Computed values

| Formula | System | Functional | Remark | Shortest Sn-S distance (Sn with 5 neighbors) [Å] | Longest Sn-S distance (Sn with 5 neighbors) [Å] | Shortest Ge-S distance (Ge with 5 neighbors) [Å] | Longest Ge-S distance (Ge with 5 neighbors) [Å] |
|---|---|---|---|---|---|---|---|
| an SnS-type monolayer of SnGeS2 (Ge and S above, Sn and S below) | uniform polarization reversal at fixed lattice, at the transition state | r2SCAN+rVV10 | not checked against measurements | 2.53 | 3.24 | 2.33 | 3.27 |